DFT results

crystal & space group & case & theory & remark & electron affinity [eV] & expt. \\
\hline
SnGeSi & Cm & (010)-oriented surface, 8.4 Å film with H-terminated surfaces & HSEsol & - & 3.3 & - \\
MnZnF2Cl2 & Cmmm & (100) surface, 10.2 Å film & GGA-PBEsol & - & 5.2 & - \\
Y2OTe2 & P-6m2 & (11-20) surface, 4.0 Å film & GGA-PBE & - & 3.5 & - \\
SnSe2 & P6_222 & (10-11)-oriented surface, 10.1 Å thick film & PBE+D3 & doubtful: the cells may differ in a second way, such as a distortion that only some of them made, so their differences needn't come from the stated change & 5.4 & SnSe2 (P-3m1): electron affinity 5.18 eV (n-type) \\
ScInN2 & C2/m & (100) surface, 6.8 Å film & DFT-LDA & - & 2.9 & - \\
In2NP & P3m1 & (11-20)-oriented surface, 7.8 Å thick film & GGA-PBE & - & 4.6 & - \\
4H-Ge & - & (0001)-oriented surface, 6.7 Å film with H-terminated surfaces & GGA-PBE & - & 4.1 & - \\
fergusonite YNbO4 & C2/c & (010) surface, 5.5 Å film & HSE06@PBE & - & 2.4 & - \\